We ran HSE06 hybrid DFT on a (10-10) slab of TiNiSi in P-62m (thickness t = 15.7 Å) and found that its density of states within about 0.2 eV of the Fermi level is 0.358 states/eV per atom. We ran BEEF-vdW on a (101) slab of Mg4HfAg5 in P4/mmm (thickness t = 12.5 Å) and found that its density of states within about 0.2 eV of the Fermi level is 0.470 states/eV per atom. We ran HISS on a (10-10) slab of Mg3RhCu2In3 in P-62m (thickness t = 19.7 Å) and found that its density of states within about 0.2 eV of the Fermi level is 0.327 states/eV per atom. When a (110) film of Zr2MoCu (about 7 Å thick, with Zn for the outermost Cu) is calculated with DFT-LDA, the density of states within about 0.2 eV of the Fermi level is 0.995 states/eV per atom. We ran DFT (PBEsol) on the (001) surface of Sc2GaSn3 in I41/amd (22.6 Å film) and found that its density of states within about 0.2 eV of the Fermi level is 0.544 states/eV per atom. We ran r2SCAN meta-GGA on a thin (100)-oriented layer of Ba3Sr2Pt (ca. 9 Å thick, in the ordered crystal's own setting) and found that its density of states within about 0.2 eV of the Fermi level is 0.925 states/eV per atom. We ran r2SCAN+rVV10 on Ni5AsTe2 in I4/mmm and found that its density of states within about 0.2 eV of the Fermi level is 0.669 states/eV per atom. We ran r2SCAN+rVV10+SOC on the (11-20) surface of GaAlAs2 in P-3m1 (9.4 Å film) (remark: doubtful: the cell's symmetry or starting geometry may have kept it from a lower structure) and found that its density of states within about 0.2 eV of the Fermi level is 0.320 states/eV per atom. We ran rev-vdW-DF2 on a thin (010)-oriented layer of Hf2ZrIn3 (~13 Å slab cut parallel to the {110} planes of the tetragonal parent structure) and found that its density of states within about 0.2 eV of the Fermi level is 0.690 states/eV per atom. When NbW3 in Fm-3m is calculated with HSE12s+SOC, the density of states within about 0.2 eV of the Fermi level is 0.299 states/eV per atom and the mean Fermi velocity is 8.382 10⁵ m/s. We ran HSE06 hybrid DFT on NbW in Amm2 and found that its density of states within about 0.2 eV of the Fermi level is 0.583 states/eV per atom. We ran HSE06 hybrid DFT on a (001) slab of NbAu2 in Cmcm (thickness t = 12.0 Å) and found that its density of states within about 0.2 eV of the Fermi level is 0.384 states/eV per atom. When a (010) slab of ZrCoGe in Pnma (thickness t = 7.8 Å) is calculated with HSE06 hybrid DFT, the density of states within about 0.2 eV of the Fermi level is 0.498 states/eV per atom. We ran DFT (PBEsol) on the (110) surface of In3Ga2Te5 in I4/mmm (9.1 Å film) (remark: doubtful) and found that its density of states within about 0.2 eV of the Fermi level is 0.438 states/eV per atom. We ran r2SCAN+SOC on a (110) slab of BaSr4Ca in P4/mmm (thickness t = 6.7 Å) (remark: doubtful: the cells may differ in a second way, such as a distortion that only some of them made, so their differences needn't come from the stated change) and found that its density of states within about 0.2 eV of the Fermi level is 1.404 states/eV per atom. When the (100) surface of ZrRhCuSi2 in I-4m2 (3.7 Å film) is calculated with HSE06 hybrid DFT, the density of states within about 0.2 eV of the Fermi level is 0.453 states/eV per atom. We ran r2SCAN meta-GGA on a (100) slab of CaPd2Sn in Pna21 (thickness t = 11.2 Å) and found that its density of states within about 0.2 eV of the Fermi level is 0.536 states/eV per atom. We ran DFT (PBEsol) on Fe2Pt5Ni3 in P4/mmm and found that its density of states within about 0.2 eV of the Fermi level is 1.214 states/eV per atom, its spin polarisation near the Fermi level is -37.00 %, its shear modulus (Hill average) is 103.8 GPa, its Young's modulus (Hill average) is 271.8 GPa, its elastic constant C11 is 424.1 GPa and its elastic constant C12 is 125.1 GPa. When a (001) film of Y5InTe4 (about 9 Å thick (on the ordered crystal's own axes)) is calculated with HSE06 hybrid DFT, the density of states within about 0.2 eV of the Fermi level is 0.319 states/eV per atom. When Ca8Rh in Fm-3m is calculated with DFT-LDA (remark: doubtful), the density of states within about 0.2 eV of the Fermi level is 0.795 states/eV per atom. When a (100) slab of Pd4Au3Al in I4/mmm (thickness t = 8.2 Å) is calculated with DFT (PBEsol) (remark: doubtful), the density of states within about 0.2 eV of the Fermi level is 0.312 states/eV per atom. When ZrPd2Si2 in Cmc21 is calculated with DFT (PBEsol), the density of states within about 0.2 eV of the Fermi level is 0.385 states/eV per atom, the shear modulus (Hill average) is 69.67 GPa, the Young's modulus (Hill average) is 184.7 GPa, the Poisson's ratio (Hill average) is 0.325, the longitudinal speed of sound in a polycrystal is 5.917 km/s and the transverse speed of sound in a polycrystal is 3.010 km/s. We ran DFT (PBEsol) on a (001) slab of AuAg4 in I4/mmm (thickness t = 10.3 Å) and found that its density of states within about 0.2 eV of the Fermi level is 0.253 states/eV per atom. When TiV5 in Cmmm is calculated with optB88-vdW, the density of states within about 0.2 eV of the Fermi level is 1.739 states/eV per atom.